Computed values

According to DFT-r2SCAN, La5Sn3As in P63/mcm has a volume of 32.8 Å³/atom.
According to DFT-r2SCAN, Rh6Pt in C2/m has a volume of 13.9 Å³/atom.
At the DFT-r2SCAN level, SrCuSn6 in P4/mmm shows an interband ε2 (3 eV) of 13 and an interband ε2 (5 eV) of 4.0.
At the r²SCAN+U level, Ra2CmMoO6 in I4/mmm shows a mean electron effective mass of 0.88 m_e.